DFT results

Task: estimate the HSE06@PBE result for Pb substituting for Li ($\mathrm{Pb_{Li}}$) in CaLi$_{6}$Cl$_{8}$ [Fm-3m] (1 in 12).
Answer: computed largest energy gap near the Fermi level 3.220 eV, computed HOMO-LUMO gap 1.337 eV, cell spin magnetic moment 1 Bohr magnetons and largest single-site spin moment (m$_{max}$) 0.186 Bohr magnetons

Q: What does DFT (PBEsol) give for a neutral B-on-P antisite ($\mathrm{B_{P}}$) in boron subphosphide (B$_{6}$P) [R-3m] (28-atom cell) (remark: doubtful: the moment doesn't fit the electron count, so bands are partly filled on this k-mesh)?
A: The cell spin magnetic moment is 0.997 Bohr magnetons and the largest single-site spin moment (m$_{max}$) is 0.059 Bohr magnetons.

Q: What does HSEsol give for the (11-20) surface of In2Ga2AlAs5 [R3m] (8.4 Å film)?
A: The electron affinity χ is 3.80 eV.

Task: estimate the PBE+D3(BJ) result for a neutral Se-on-Te antisite ($\mathrm{Se_{Te}}$) in MoWSe$_{3}$Te [P3m1] (24-atom cell, from the pure elements).
Answer: ΔE$_{f}$ -0.73 eV